Calculated properties

* Ba3Sc2Sb4 (space group C2/m): r2SCAN+rVV10 mean Bader charge (Ba) 1.32 e, mean Bader charge (Sc) 1.53 e, mean Bader charge (Sb) -1.75 e
* Sn3Pt4PdSr2 (space group P-4m2, #115): r²SCAN mean Bader charge (Sr) 1.44 e, mean Bader charge (Pd) -0.30 e, mean Bader charge (Pt) -1.07 e, mean Bader charge (Sn) 0.57 e
* In3Na3GeI8 (space group R-3m, #166): r2SCAN+rVV10 mean Bader charge (Na) 0.86 e, mean Bader charge (In) 0.64 e, mean Bader charge (Ge) 0.79 e, mean Bader charge (I) -0.66 e
* SrCaZnIn (space group F-43m): r²SCAN mean Bader charge (Sr) 1.25 e, mean Bader charge (Ca) 1.32 e, mean Bader charge (Zn) -1.00 e, mean Bader charge (In) -1.58 e
* IrZrB4 (space group Pbam, #55): r²SCAN mean Bader charge (Zr) 1.90 e, mean Bader charge (Ir) -0.43 e, mean Bader charge (B) -0.37 e
* CaNaPS4 (space group P21/m, #11): r²SCAN mean Bader charge (Na) 0.89 e, mean Bader charge (Ca) 1.55 e, mean Bader charge (P) 1.63 e, mean Bader charge (S) -1.02 e
* ScCoTe (space group F-43m, #216): r²SCAN mean Bader charge (Co) -0.70 e, mean Bader charge (Sc) 1.46 e, mean Bader charge (Te) -0.76 e
* Be2HgBaF8 (space group C2/m, #12): r²SCAN mean Bader charge (Ba) 1.77 e, mean Bader charge (Hg) 1.41 e, mean Bader charge (Be) 1.78 e, mean Bader charge (F) -0.84 e
* ErBi (space group Fm-3m): r2SCAN+rVV10 mean Bader charge (Er) 1.63 e, mean Bader charge (Bi) -1.63 e
* La3Mg7Ag2 (space group R-3m): r²SCAN mean Bader charge (La) 0.92 e, mean Bader charge (Mg) 0.41 e, mean Bader charge (Ag) -2.83 e
* Ta3SI7 (space group P3m1, #156): r2SCAN+rVV10 mean Bader charge (Ta) 1.40 e, mean Bader charge (S) -0.97 e, mean Bader charge (I) -0.46 e
* NaSbBr2Cl4 (space group P42/m, #84): r2SCAN+rVV10 mean Bader charge (Na) 0.89 e, mean Bader charge (Sb) 2.18 e, mean Bader charge (Br) -0.44 e, mean Bader charge (Cl) -0.55 e
* Y2ZnSb (space group Amm2): r2SCAN+rVV10 mean Bader charge (Y) 1.52 e, mean Bader charge (Zn) -1.28 e, mean Bader charge (Sb) -1.77 e
* InZnY (space group Imm2, #44): r²SCAN mean Bader charge (Y) 1.55 e, mean Bader charge (Zn) -0.64 e, mean Bader charge (In) -0.91 e
* fluorite-type SrCl2 (space group Fm-3m, #225): r2SCAN+rVV10 mean Bader charge (Sr) 1.65 e, mean Bader charge (Cl) -0.83 e
* ScHfIr6 (space group P4/mmm): r²SCAN mean Bader charge (Sc) 1.64 e, mean Bader charge (Hf) 1.90 e, mean Bader charge (Ir) -0.59 e
* Cu2GdLaO4 (space group P-3m1, #164): r²SCAN mean Bader charge (La) 2.12 e, mean Bader charge (Gd) 2.17 e, mean Bader charge (Cu) 0.53 e, mean Bader charge (O) -1.34 e
* Ti5CsSe8 (space group C2/m, #12): r²SCAN mean Bader charge (Cs) 0.81 e, mean Bader charge (Ti) 1.59 e, mean Bader charge (Se) -1.09 e
* CuSr2BaF8 (space group P-1, #2): r2SCAN+U mean Bader charge (Ba) 1.71 e, mean Bader charge (Sr) 1.72 e, mean Bader charge (Cu) 1.40 e, mean Bader charge (F) -0.82 e
* Ru4TiZr5 (space group P4/mmm, #123): r²SCAN mean Bader charge (Zr) 1.30 e, mean Bader charge (Ti) -0.02 e, mean Bader charge (Ru) -1.62 e
* Ni4GaP (space group Pmc21): r²SCAN mean Bader charge (Ni) 0.03 e, mean Bader charge (Ga) 0.23 e, mean Bader charge (P) -0.34 e
* GaPdZr2 (space group Amm2, #38): r²SCAN mean Bader charge (Zr) 1.41 e, mean Bader charge (Pd) -1.62 e, mean Bader charge (Ga) -1.20 e
* Al3AuSr3Si2 (space group P-62m, #189): r²SCAN mean Bader charge (Sr) 1.30 e, mean Bader charge (Au) -2.35 e, mean Bader charge (Al) 0.74 e, mean Bader charge (Si) -1.88 e
* In2ZnTe2Se2 (space group P1, #1): r2SCAN+rVV10 mean Bader charge (Zn) 0.69 e, mean Bader charge (In) 0.96 e, mean Bader charge (Te) -0.53 e, mean Bader charge (Se) -0.78 e
* CdC10N2H8I2 (space group Cmmm, #65): r2SCAN+rVV10 mean Bader charge (N) -1.34 e, mean Bader charge (H) 0.08 e, mean Bader charge (Cd) 1.05 e, mean Bader charge (C) 0.21 e, mean Bader charge (I) -0.57 e
* In9Ni4Pr11 (space group Cmmm, #65): r²SCAN mean Bader charge (Pr) 1.22 e, mean Bader charge (Ni) -1.15 e, mean Bader charge (In) -0.98 e
* Cu2Pt6B (space group Fm-3m, #225): r²SCAN mean Bader charge (Pt) -0.26 e, mean Bader charge (Cu) 0.49 e, mean Bader charge (B) 0.58 e
* LaSBr (space group P21/c): r2SCAN+rVV10 mean Bader charge (La) 1.97 e, mean Bader charge (S) -1.24 e, mean Bader charge (Br) -0.73 e
* Ga8Au3Y3 (space group C2/m, #12): r²SCAN mean Bader charge (Y) 1.69 e, mean Bader charge (Au) -1.34 e, mean Bader charge (Ga) -0.13 e
* TiTaNi (space group Fmmm): r²SCAN mean Bader charge (Ti) 1.20 e, mean Bader charge (Ta) 0.15 e, mean Bader charge (Ni) -1.35 e
* CaSrCs2F6 (space group P4/mmm, #123): r²SCAN mean Bader charge (Cs) 0.91 e, mean Bader charge (Sr) 1.69 e, mean Bader charge (Ca) 1.67 e, mean Bader charge (F) -0.86 e
* Ca2BiRhO6 (space group P21/c): r²SCAN mean Bader charge (Ca) 1.60 e, mean Bader charge (Bi) 2.42 e, mean Bader charge (Rh) 1.46 e, mean Bader charge (O) -1.18 e